non-crystalline In-Ga oxide of metal composition In:Ga = 1:5, O atom (bonded to 2 In and 2 Ga; 3.83 Å from the defect) at interstitial H (charge +1; as a hydroxyl; nearest metals Ga at 2.3 Å, Ga at 2.4 Å, Ga at 2.5 Å, In at 3.1 Å and In at 3.2 Å) / r²SCAN (remark: not checked against measurements; a learned potential made the glass; without the cell's charged background, about 0.2 eV higher per unit of positive charge; with the core hole its sign may differ) / initial-state O 1s binding-energy shift (relative to its element's mean in the defect-free film): 0.15 eV / initial-state O 1s binding-energy shift (relative to the same atom without the defect): 0.17 eV
In-Ga-Zn oxide (amorphous, 1:2:1 metal atomic ratio), O atom (bonded to 3 Ga; 2.30 Å from the defect) at interstitial H (charge -1; as a hydroxyl; nearest metals Ga at 2.4 Å, In at 2.5 Å, Ga at 3.0 Å, In at 3.3 Å and Ga at 3.3 Å) / r²SCAN (remark: not checked against measurements; a learned potential made the glass; metals trap two of the electrons, and in HSE06 such forms are almost never as stable as charge +1; includes a lasting rearrangement of the glass; without the cell's charged background, about 0.2 eV higher per unit of positive charge; with the core hole its sign may differ) / initial-state O 1s binding-energy shift (relative to its element's mean in the defect-free film): 0.62 eV / initial-state O 1s binding-energy shift (relative to the same atom without the defect): -0.20 eV
underdense amorphous InGaZnO<sub>4</sub> of density 5.24 g/cm³, O atom (bonded to 2 Ga and 1 Zn; 3.71 Å from the defect) at an O vacancy holding one H (charge +1; as H on metal; the missing O was bonded to 1 In, 2 Ga and 1 Zn; nearest metals Ga at 2.0 Å, Ga at 2.0 Å, Zn at 2.1 Å, In at 2.4 Å and Zn at 3.7 Å) / r²SCAN (remark: not checked against measurements; a learned potential made the glass; the structure isn't a minimum in HSE06; without the cell's charged background, about 0.2 eV higher per unit of positive charge; with the core hole its sign may differ) / initial-state O 1s binding-energy shift (relative to its element's mean in the defect-free film): -0.25 eV / initial-state O 1s binding-energy shift (relative to the same atom without the defect): -0.17 eV
non-crystalline In-Ga oxide of metal composition In:Ga = 3:1, O atom (bonded to 2 In and 2 Ga; 3.43 Å from the defect) at interstitial H (charge -1; as a hydroxyl; nearest metals In at 2.6 Å, In at 2.7 Å, In at 2.8 Å, In at 2.9 Å and In at 3.1 Å) / r²SCAN (remark: not checked against measurements; a learned potential made the glass; it may ionize in a larger cell; metals trap two of the electrons, and in HSE06 such forms are almost never as stable as charge +1; without the cell's charged background, about 0.2 eV higher per unit of positive charge; with the core hole its sign may differ) / initial-state O 1s binding-energy shift (relative to its element's mean in the defect-free film): 0.38 eV / initial-state O 1s binding-energy shift (relative to the same atom without the defect): 0.16 eV
non-crystalline In-Zn oxide of metal composition In:Zn = 1:2, O atom (bonded to 3 In and 1 Zn; 3.85 Å from the defect) at an O vacancy holding one H (charge +1; as H on metal; the missing O was bonded to 3 In and 1 Zn; nearest metals Zn at 2.1 Å, In at 2.1 Å, In at 2.6 Å, In at 3.1 Å and In at 3.2 Å) / r²SCAN (remark: not checked against measurements; a learned potential made the glass; without the cell's charged background, about 0.2 eV higher per unit of positive charge; with the core hole its sign may differ) / initial-state O 1s binding-energy shift (relative to its element's mean in the defect-free film): -0.17 eV / initial-state O 1s binding-energy shift (relative to the same atom without the defect): 0.03 eV
In-Ga-Zn oxide (amorphous, 2:1:1 metal atomic ratio), O atom (neighbours In at 2.09 Å (which has 5 O), In at 2.12 Å (4 O), In at 2.18 Å (6 O), In at 2.53 Å (6 O); 2.87 Å from the defect) at interstitial H (charge -1; as H on metal; nearest metals In at 1.7 Å, Zn at 2.3 Å, Ga at 3.0 Å, In at 3.4 Å and In at 3.4 Å) / r²SCAN (remark: not checked against measurements; a learned potential made the glass; usually not the lowest form at this charge; without the cell's charged background, about 0.2 eV higher per unit of positive charge; with the core hole its sign may differ) / initial-state O 1s binding-energy shift (relative to its element's mean in the defect-free film): -0.67 eV / initial-state O 1s binding-energy shift (relative to the same atom without the defect): -0.60 eV
In-Ga-Zn oxide (amorphous, 1:3:6 metal atomic ratio), O atom (bonded to 1 In, 1 Ga and 1 Zn; to 1 In, 1 Ga and 2 Zn without the defect; 2.74 Å from the defect) at interstitial H (charge -1; as a hydroxyl; nearest metals Ga at 2.3 Å, Zn at 2.4 Å, Zn at 2.7 Å, Zn at 2.8 Å and In at 3.0 Å) / r²SCAN (remark: not checked against measurements; a learned potential made the glass; metals trap two of the electrons, and in HSE06 such forms are almost never as stable as charge +1; without the cell's charged background, about 0.2 eV higher per unit of positive charge; with the core hole its sign may differ) / initial-state O 1s binding-energy shift (relative to its element's mean in the defect-free film): 0.06 eV / initial-state O 1s binding-energy shift (relative to the same atom without the defect): 0.13 eV
In-Ga-Zn oxide (amorphous, 1:1:4 metal atomic ratio), O atom (bonded to 1 In, 1 Ga and 2 Zn; 3.49 Å from the defect) at interstitial H (charge +1; as a hydroxyl; nearest metals Zn at 2.5 Å, In at 2.6 Å, Ga at 2.7 Å, In at 2.8 Å and Zn at 2.9 Å) / r²SCAN (remark: not checked against measurements; a learned potential made the glass; without the cell's charged background, about 0.2 eV higher per unit of positive charge; with the core hole its sign may differ) / initial-state O 1s binding-energy shift (relative to its element's mean in the defect-free film): 0.06 eV / initial-state O 1s binding-energy shift (relative to the same atom without the defect): 0.08 eV
In-Ga-Zn oxide (amorphous, 10:1:1 metal atomic ratio), O atom (bonded to 3 In; 2.66 Å from the defect) at an O vacancy holding one H (charge -1; as H on metal; the missing O was bonded to 3 In and 1 Zn; nearest metals In at 1.7 Å, In at 2.0 Å, In at 2.3 Å, In at 3.5 Å and In at 3.9 Å) / r²SCAN (remark: not checked against measurements; a learned potential made the glass; it may ionize in a larger cell; metals trap two of the electrons, and in HSE06 such forms are almost never as stable as charge +1; without the cell's charged background, about 0.2 eV higher per unit of positive charge; with the core hole its sign may differ) / initial-state O 1s binding-energy shift (relative to its element's mean in the defect-free film): -0.12 eV / initial-state O 1s binding-energy shift (relative to the same atom without the defect): -0.13 eV
non-crystalline Ga-Zn oxide of metal composition Ga:Zn = 1:1, O atom (bonded to 2 Ga and 1 Zn; to 2 Ga without the defect; 2.29 Å from the defect) at an O vacancy holding one H (charge +1; as H on metal; the missing O was bonded to 1 Ga and 3 Zn; nearest metals Zn at 1.7 Å, Zn at 1.8 Å, Zn at 2.6 Å, Ga at 3.2 Å and Ga at 3.2 Å) / r²SCAN (remark: not checked against measurements; a learned potential made the glass; includes a lasting rearrangement of the glass; without the cell's charged background, about 0.2 eV higher per unit of positive charge; with the core hole its sign may differ) / initial-state O 1s binding-energy shift (relative to its element's mean in the defect-free film): 0.10 eV / initial-state O 1s binding-energy shift (relative to the same atom without the defect): 0.65 eV
non-crystalline In-Ga oxide of metal composition In:Ga = 1:1, O atom (bonded to 2 In and 1 Ga; 2.87 Å from the defect) at an O vacancy holding one H (charge +1; as H on metal; the missing O was bonded to 1 In and 2 Ga; nearest metals Ga at 1.7 Å, In at 2.2 Å, Ga at 2.8 Å, In at 3.4 Å and Ga at 3.6 Å) / r²SCAN (remark: not checked against measurements; a learned potential made the glass; includes a lasting rearrangement of the glass; without the cell's charged background, about 0.2 eV higher per unit of positive charge; with the core hole its sign may differ) / initial-state O 1s binding-energy shift (relative to its element's mean in the defect-free film): 0.15 eV / initial-state O 1s binding-energy shift (relative to the same atom without the defect): 0.11 eV
amorphous In<sub>2</sub>O<sub>3</sub> (a-In<sub>2</sub>O<sub>3</sub>), O atom (bonded to 3 In; 2.89 Å from the defect) at interstitial H (charge -1; as H on metal; nearest metals In at 1.8 Å, In at 1.9 Å, In at 2.8 Å, In at 2.9 Å and In at 3.5 Å) / r²SCAN (remark: not checked against measurements; a learned potential made the glass; usually not the lowest form at this charge; without the cell's charged background, about 0.2 eV higher per unit of positive charge; with the core hole its sign may differ) / initial-state O 1s binding-energy shift (relative to its element's mean in the defect-free film): -0.65 eV / initial-state O 1s binding-energy shift (relative to the same atom without the defect): -0.19 eV